{"formula": "(100)-oriented orthorhombic BiInAg surface", "sg": "No. 71", "case": "slab thickness = 8.3 Å", "xc": "DFT-PBEsol", "WF [eV]": 4.19}
{"formula": "Sc6Sn2N", "sg": "Fm-3m", "case": "(111) surface, 5.1 Å film", "xc": "r2SCAN+D3(BJ)-ATM", "WF [eV]": 3.88}
{"formula": "(311)-oriented L12 Rh3Sc surface", "case": "slab thickness = 7.0 Å", "xc": "DFT-PBEsol", "WF [eV]": 4.23}
{"formula": "(001)-oriented monoclinic Rh2AsSb surface", "sg": "No. 14", "case": "slab thickness = 11.5 Å", "xc": "DFT-r2SCAN", "WF [eV]": 4.79}